First-principles data

We ran r²SCAN on HfOS in P213, No. 198 and found that its crystallographic density D_x is 8.21 g/cm³, its E_compound − E_competing phases is -4 meV/atom and its cohesive energy (E_coh) is 6.86 eV per atom.
When Sc3AsTe3 in I4132, No. 214 is calculated with r²SCAN, the crystallographic density D_x is 5.22 g/cm³, the E_compound − E_competing phases is 22 meV/atom, the cohesive energy (E_coh) is 4.57 eV per atom and the density of states at the Fermi level is 0.05 per eV per atom.
When Cu4TiTe4 in I-42m, No. 121 is calculated with r²SCAN, the crystallographic density D_x is 6.31 g/cm³, the E_compound − E_competing phases is 0 meV/atom and the cohesive energy (E_coh) is 3.61 eV per atom.
We ran HSEsol on Ge3Te4 in C2/m, No. 12 and found that its crystallographic density D_x is 5.75 g/cm³ and its E_compound − E_competing phases is 48 meV/atom.
We ran r2SCAN+rVV10 on SbPO4 in P21/m, No. 11 and found that its crystallographic density D_x is 4.46 g/cm³, its E_compound − E_competing phases is -73 meV/atom and its cohesive energy (E_coh) is 5.02 eV per atom. Experiment gives it a density of 4.45 g/cm³ (X-ray density).
We ran rev-vdW-DF2 on In3Te2Se2 in R-3m, No. 166 and found that its crystallographic density D_x is 6.34 g/cm³, its E_compound − E_competing phases is 24 meV/atom and its density of states at the Fermi level is 0.19 per eV per atom.
We ran r2SCAN+rVV10 on NbS3-HP and found that its crystallographic density D_x is 4.16 g/cm³, its E_compound − E_competing phases is -37 meV/atom, its cohesive energy (E_coh) is 4.97 eV per atom and its density of states at the Fermi level is 0.11 per eV per atom. As measured, NbS3 (distorted ZrSe3 type, P-1) has a density of 4.143 g/cm³.
We ran r²SCAN on Ba2Cd6Ge3 in P-62m, No. 189 and found that its crystallographic density D_x is 6.84 g/cm³, its E_compound − E_competing phases is 15 meV/atom, its cohesive energy (E_coh) is 2.39 eV per atom and its density of states at the Fermi level is 0.27 per eV per atom.
We ran rev-vdW-DF2 on CdSbP in R3m and found that its crystallographic density D_x is 6.24 g/cm³, its E_compound − E_competing phases is 200 meV/atom and its density of states at the Fermi level is 0.42 per eV per atom.
We ran r²SCAN on TiNbGa in P63/mmc, No. 194 and found that its crystallographic density D_x is 7.17 g/cm³, its E_compound − E_competing phases is -35 meV/atom, its cohesive energy (E_coh) is 5.12 eV per atom and its density of states at the Fermi level is 0.40 per eV per atom.
We ran r2SCAN+U on monoclinic FePO4 and found that its crystallographic density D_x is 3.01 g/cm³ and its E_compound − E_competing phases is 11 meV/atom. When FePO4 (P21/c) is measured, the density is 3.049 g/cm³ (γ, crystal structure).
We ran r²SCAN on HfPd2Cd in Fm-3m, No. 225 and found that its crystallographic density D_x is 12.13 g/cm³, its E_compound − E_competing phases is 26 meV/atom, its cohesive energy (E_coh) is 4.55 eV per atom and its density of states at the Fermi level is 0.52 per eV per atom.